According to DFT-PBEsol, one Sn adatom at the triangular-microfaceted B step of the Pt(111) surface has a distance to the nearest Pt atom (at the step's foot) of 2.69 Å, a Bader charge (at the step's foot) of 0.80 e and a magnitude of its Hirshfeld spin moment (at the step's foot) of 0.00 μB.